Calculated properties

Calculations on Fm-3m NiSi2(110) on Cmcm Ta3N5(001) with r2SCAN+rVV10 (remark: this method failed a lab check: work of separation) yield an ideal work of separation of 1.63 J m⁻².

Calculations on Fm-3m Pt(100) on I41/a SrMoO4(001) with r2SCAN+rVV10 with HSE06 band edges (remark: this method failed a lab check: a barrier's change between two metals on one substrate) yield a ΦBn of 1.39 eV and a ΦBp of 3.80 eV.